crystal	system	functional	remark	energy of the doublet relative to the sextet [kJ/mol]	energy of the quartet relative to the sextet [kJ/mol]
gaseous Fe(acac)3	acac: acetylacetonato	PBE0-D3(BJ)	a ground state's spin is unsure	64.7	78.9
gaseous Fe(tfac)3	tfac: trifluoroacetylacetonato	ωB97M(2)//PBE0-D3(BJ)	a ground state's spin is unsure	-23.5	41.6